Simulation summary

With r2SCAN, we obtain for Co2Pd5Cu (space group I4/mmm) a density of electronic states g(E) within roughly 0.2 eV on either side of the Fermi level of 0.777 states/eV per atom, a spin polarization around the Fermi energy of -49.08 % and a max. atomic spin moment ms of 2.215 Bohr magnetons.
With HSE12+SOC, we obtain for ordered Mo0.5W0.5Co2Ni (space group Cmmm) (+2.4% biaxial strain in the (010) plane, other dimensions held) a calculated E_gap of 0.00 eV.